a Ga dangling bond (backed by three N) after F addition, near the interface of Si₃N₄ on the polar faces of Al₀.₂₅Ga₀.₇₅N (0.6 Å into Al₀.₂₅Ga₀.₇₅N from its metal-face (0001) plane, which forms interface 1 with Si₃N₄) was studied in DFT (r2SCAN) (remark: one site in one model; shallow levels aren't counted; a lower structure may be missing; the passivant also bonds to other atoms; the carrier is trapped on other atoms nearby), where its lowest-energy charge state with the Fermi level at the Al₀.₂₅Ga₀.₇₅N valence band edge equals 1 e and its stable defect charge state at EF = EC of Al₀.₂₅Ga₀.₇₅N equals 0.00 e.